Simulation summary

RPBE//rev-vdW-DF2 run on the reaction cyclo[C(CH2CH3)(SiH3)CHCHCHCH]* → cyclo[C(CH2CH3)(SiH2)CHCHCHCH]* + H* on Ni/Si-terminated NiSi(111) (remark: not checked against measurements) finished: energy change of the surface reaction, each species adsorbed on its own = -0.84 eV
GGA-PBEsol run on β-Si3N4(0001) with NH2 and NH coverages of 6.0 and 6.0 nm⁻², band of the symmetric N-H stretch of weakly hydrogen-bonded NH2 bonded to Si (3 modes per cell) at the reacting site before the step N-H* + Si(nPr)Cl3 → N-Si(nPr)Cl2* + HCl, slab model with a cell area of 1.5 nm² finished: average length of the stretching bonds = 1.023 Å
r2SCAN+rVV10 run on a-SiO2 (normal density, bond-switching model), reaction Si-O + NH3 → Si-NH2 + H-O of one molecule with one Si-O bond, one 1.61 Å bond taken as typical, in a 132° Si–O–Si linkage with 4 O on the attacked Si and 2 Si on the leaving-group O, on reaching the transition state (remark: the glass is a bond-switching model; the attacked bond doesn't fully break) finished: imaginary frequency (rest of the glass fixed) = 103 cm-1, Si···O separation of the attacked centre and the leaving atom = 1.98 Å, Si···N separation of the attacked centre and the guest molecule's N = 1.81 Å, distance of the transferred hydrogen atom from the molecule's nitrogen atom = 1.54 Å, distance d(O–H) between the leaving and transferred atoms = 1.05 Å
transition-state theory on r2SCAN-D4//PBE0-D3(BJ) run on gas-phase reaction Si(NEtMe)4 → Si(NHMe)(NEtMe)3 + C2H4 (remark: not checked against measurements) finished: log10(k∞/s⁻¹) at 200 °C = -18.0, log10(k∞/s⁻¹) at 300 °C = -12.6, log10(k∞/s⁻¹) at 400 °C = -8.7
r²SCAN run on Cu [Fm-3m], cleavage through a sheet of Mg on Cu sites in the (111) plane, 4.52 Mg per nm² or 1 per 4 primitive cells of the plane, neutral cell, cut between atomic planes 2.06 Å apart, with Mg in the crystal before cleaving finished: Bader charge on Mg = 1.52 e, minimum Mg-Cu distance = 2.527 Å, length increase ΔL perpendicular to the sheet = 0.14 Å
rev-vdW-DF2//r2SCAN+rVV10 run on WOCl4 adsorbed on bare Ge(100), with buckled dimers (p(2×2)), coverage 0.78 per nm², intact (remark: the same calculation in r2SCAN+rVV10 missed its lab check; at best metastable, as a reacted form is lower in r2SCAN+rVV10) finished: adsorption energy, negative when adsorption is favourable = -1.28 eV
r²SCAN run on amorphous In-Ga-Zn oxide (In:Ga:Zn = 1:1:4), Zn atom (bonded to 3 O and 1 H; to 4 O without the defect; 1.75 Å from the defect) at interstitial H (charge -1; as H on metal; nearest metals Zn at 1.7 Å, Zn at 1.8 Å, Zn at 2.2 Å, Zn at 2.7 Å and Zn at 2.9 Å) (remark: such values missed their lab check; a learned potential made the glass; usually not the lowest form at this charge) finished: ⁶⁷Zn quadrupole coupling C_Q (eQV_zz/h) = 12.5 MHz, quadrupolar asymmetry parameter ηQ = 0.66
PBEsol with a finer k-mesh on r2SCAN+rVV10 geometries run on ferroelectric orthorhombic (Pca2_1) Hf0.5Zr0.5O2(111) sandwiched between short-circuited V-terminated VN(111) electrodes, ordered alloy, 6 cation layers thick, VN (NaCl structure) strained to the film's in-plane lattice, single-domain state, abrupt interfaces, polarization zero at cubic fluorite (remark: the same calculation in r2SCAN+rVV10 missed its lab check; the electrode is strained by up to 6.9%; an electrode reconstructed; includes any change in the interface's bonding) finished: electron barrier change ΔΦn upon polarization switching (away from the electrode minus toward it) = 0.09 eV